Formula & Theory & Remark & Harmonic Allen-Feldman heat conductivity at 300 K [W m⁻¹ K⁻¹] & Thermal diffusivity α at 300 K [mm²/s] \\
\hline
glassy Ge$_{49}$Te$_{29}$Se$_{22}$ & r²SCAN+rVV10 & a learned potential made the glass; this method failed its lab check; its conductivities tend to be low & 0.178 & 0.128 \\
glassy HfO$_2$-Al$_2$O$_3$-ZrO$_2$-TiO$_2$ (25.3 mol% ZrO$_2$, 14.9 mol% Al$_2$O$_3$ and 8 mol% TiO$_2$, balance HfO$_2$) & r²SCAN+rVV10 & a learned potential made the glass; this method failed its lab check; its conductivities tend to be low & 0.920 & 0.359 \\
amorphous Al59Sc34Hf7 oxide & r²SCAN+rVV10 & a learned potential made the glass; this method failed its lab check; its conductivities tend to be low & 1.27 & 0.499 \\
amorphous Si95Al5 oxynitride with 44% N & r²SCAN+rVV10 & a learned potential made the glass; this method failed its lab check; its conductivities tend to be low & 1.08 & 0.575 \\